Simulation summary

| crystal | space group | case | theory | remark | result |
|---|---|---|---|---|---|
| the gas-phase ligand exchange Hf(CH3)3I + Al(CH3)3 → Hf(CH3)4 + Al(CH3)2I | - | - | PW6B95-D3(BJ)//ωB97X-D3(BJ) | not checked against measurements | ΔH_r(T = 298 K) 39.1 kJ mol⁻¹ |
| a 5-layer stack of H-MoTe2 in AbA CaC BcB CaC AbA stacking | - | sites lettered from the bottom, anions in capitals | DFT-LDA | not checked against measurements | separation of the closest atomic planes of layers 1 and 2 (numbered bottom to top) 3.331 Å; separation of the closest atomic planes of layers 2 and 3 (numbered bottom to top) 3.344 Å; separation of the closest atomic planes of layers 3 and 4 (numbered bottom to top) 3.344 Å; separation of the closest atomic planes of layers 4 and 5 (numbered bottom to top) 3.331 Å |
| Mo | Im-3m | W-N pair (W on Mo's site and interstitial N), 108-site supercell, 3.93 Å apart, sharing 1 host neighbour, N beside 6 Mo | RPBE on rescaled r2SCAN geometries | not checked against measurements | E_b (positive if bound) -0.027 eV |
| BAs | F-43m | N on As's site at the B core of the 30° Shockley partial, Burgers vector 1/6⟨112⟩, line along ⟨110⟩, glide plane (111), core structure: glide set, with its core atoms paired along the line, one defect per 13.5 Å of line | r2SCAN meta-GGA | - | N nearest-neighbour distance at the dislocation core (q = 0) 1.65 Å; q_Löwdin(N) at the dislocation core, defect charge q = 0 -0.29 e; distance from the dislocation core center to the most stable site, q = 0 5.2 Å; percentage excess in Voronoi volume, in the pristine core, at its preferred site in charge state 0 -3.6 % |
| an O vacancy with 2 N in place of 2 O beside it near the interface of Al2O3 on Si(001) | - | 0.2 Å into the amorphous Al2O3 from interface 1, the upper (001) face of Si against Al2O3 | HSE06 hybrid DFT | one site in one model; its rebonding leaves an atom further out short of a bond | net spin magnetic moment in charge state -1 1 Bohr magnetons; largest atomic Hirshfeld spin population, on Si, charge state -1 0.48 Bohr magnetons |
| short-circuited Mo(110)/HfO2(001)/Mo(110) capacitor with a polar Pca2_1 film | - | 8 cation planes thick, bcc Mo strained to fit the film, abrupt single-domain model, polarization counted from cubic fluorite, with 1/2 O removed for each outermost cation at its top interface | r2SCAN+rVV10 | not checked against measurements; such voltages were far off in lab checks, mostly with the wrong sign | built-in voltage V_bi (top minus bottom electron barrier, D = 0) -0.78 V |
| BN | F-43m | O on N's site next to a vacancy of B, charge 0, spin 1, about C3v symmetry, nucleus: O with 3 B at 1.53 Å, part of the defect, 2.8 Å from the atom with the most spin | HSE06 hybrid DFT | - | a_iso(¹⁷O) 4.02 MHz; uniaxial hyperfine constant b of the oxygen-17 nucleus (A∥ = a + 2b) 0.07 MHz; oxygen-17 quadrupole coupling constant (QCC) 8.28 MHz; EFG asymmetry parameter η 0.00; site spin magnetisation (Voronoi-cell integration) 0.002 electrons; s-orbital spin population in the atom's PAW sphere -0.001 electrons |
| ZrSi2 | Cmcm | B on Si's site, the 4c Si site whose nearest neighbor is Si at 2.39 Å | r2SCAN meta-GGA | not checked against measurements | formation energy above that of the most favorable B site, at the Si-rich extreme where the formation energy of a native defect falls to zero 0.04 eV |